At the r2SCAN meta-GGA level, the La_Mg defect in rutile MgF2 shows a distance from the La atom to its nearest neighbour, F (charge +1) of 2.26 Å and a displacement of the La atom from the lattice site (charge +1) of 0.31 Å.
At the DD-RSH-CAM level, the La_Y defect in trigonal YOF (remark: this charge state isn't settled) shows a distance from the La atom to its nearest neighbour, F (charge +3) of 2.30 Å, a displacement of the La atom from the lattice site (charge +3) of 0.47 Å, a distance from the La atom to its nearest neighbour, O (charge +2) of 2.33 Å, a displacement of the La atom from the lattice site (charge +2) of 0.37 Å, a distance from the La atom to its nearest neighbour, O (charge -1) of 2.37 Å and a displacement of the La atom from the lattice site (charge -1) of 0.07 Å.